First-principles data

## TaLaN3 (Cm)
r2SCAN results
r2SCAN-calculated gap in the absence of spin-orbit effects: 1.75 eV